Computed values

- In5N2As2Sb (R3m, No. 160), ε = +2% along [0001], all other strain components zero: r2SCAN avg. NN distance r_NN 2.394 Å, min. Sb–1NN distance 2.773 Å, longest Sb–X distance (X = first-shell neighbor) 2.887 Å
- Ta2Mo3 (I4/mmm, No. 139): r2SCAN unit-cell edge length a 3.197 Å, unit-cell parameter c 16.07 Å, calculated density 13.14 g/cc, avg. NN distance r_NN 2.745 Å